Calculated properties

Compound & Space group & Case & Theory & Remark & Result & expt. \\
\hline
Sr2NbN3 & C2/c & electrons & r²SCAN + SOC & - & thermoelectric power at 600 K and a carrier density of 1e+18 cm⁻³ -763 uV/K; thermoelectric power at 600 K and a carrier density of 1e+19 cm⁻³ -564 uV/K; thermoelectric power at 600 K and a carrier density of 1e+20 cm⁻³ -366 uV/K; thermoelectric power at 600 K and a carrier density of 1e+21 cm⁻³ -170 uV/K & - \\
CuNbO3F & P-1 & T/K = 300 & r2SCAN meta-GGA & - & median heat-carrier speed in the most thermally conductive direction 2.5 km/s; median lifetime of heat-carrying phonons along the direction of highest thermal conductivity 9.1 ps & - \\
VBr2 & P-3m1 & at 300 K & r²SCAN+U+rVV10 & - & lattice thermal conductivity 9.6 W/mK; isotopically pure κph 9.8 W/mK; lattice thermal conductivity of a polycrystal with 100 nm grains 6.7 W/mK; lattice thermal diffusivity αL 6.3 mm²/s; CV/V 1.54 MJ/(m³ K); heat-capacity-weighted phonon–phonon linewidth in per cent of frequency 0.72 & - \\
In2SiTe & I-42d & at 300 K & r²SCAN+rVV10 & - & median heat-carrier MFP 100 nm; median vg of heat-carrying phonons 1.7 km/s; median lifetime of heat-carrying phonons 55 ps & - \\
EuGaSn & P63/mmc & - & r2SCAN meta-GGA & - & vibrational free energy at 50 K 19 meV per atom; vibrational free energy at 100 K 13 meV per atom; vibrational free energy at 200 K -15 meV per atom; vibrational free energy at 298 K -55 meV per atom; vibrational free energy at 600 K -221 meV per atom; vibrational free energy at 1000 K -501 meV per atom & - \\
pekovite (SrSi2B2O8) & - & - & r2SCAN meta-GGA & - & ε∞ 2.67; ionic contribution to the dielectric constant 3.95; optical refractive index 1.63; optical anisotropy Δn 0.005; optical reflectivity at photon energies below Eg 0.058; optical polarizability 12.3 Å³ per formula unit & refractive index = 1.627 (at 589 nm, middle principal value) \\
PdVO4 & I41md & - & r2SCAN meta-GGA & may be too low, without LO-TO splitting & maximum phonon wavenumber 718 cm⁻¹ & - \\
LaYCu2O2Te2 & P4mm & holes & HSE06 + SOC & - & peak thermoelectric power factor per relaxation time at 300 K for a thermopower magnitude of 100 μV/K or more 4.7 ×10¹⁰ W/(m K² s); peak thermoelectric power factor per relaxation time at 600 K for a thermopower magnitude of 100 μV/K or more 21 ×10¹⁰ W/(m K² s) & - \\